Simulation summary

| compound | system | functional | remark | A_iso(²⁹Si) [MHz] | ²⁹Si dipolar hyperfine coupling T (A∥ = a_iso + 2T) [MHz] |
|---|---|---|---|---|---|
| Si | H–vacancy complex (H_i–V_Si), charge 0, spin 1/2, about Cs symmetry, nucleus: Si with 4 Si at 2.35 to 2.36 Å, 3.81 Å from the atom with the most spin, mean of 2 alike | PBEsol on HSE06 geometries | the isotropic part lacks core polarization | -26.2 | -4.40 |